crystal; space group; system; experiment; functional; remark; result
V2Pd3Pt3; #47; -; -; PBEsol; without LO-TO splitting; highest zone-center phonon frequency 230 cm-1
hexagonal close-packed magnesium; -; +3% (0001) biaxial strain; unstrained Mg (hcp, P63/mmc): highest zone-centre phonon 7.23 THz (290 K, Γ3+ mode, from force-constant fit to measured phonon data); EAM (force field); without LO-TO splitting; highest zone-center phonon frequency 325 cm-1
TiPtTe4; #164; -; -; r2SCAN+D3(BJ); -; "density 7.876 g/cm³; mean distance to the nearest neighbour 2.732 Å; lattice constant a 3.938 Å; lattice constant c 23.65 Å; mean distance from the Te site to its 3 nearest neighbours 2.733 Å"
PdAu; Imma; -; -; MACE-MPA-0 (machine-learned potential); -; energy relative to the R-3m order -9.918 meV/atom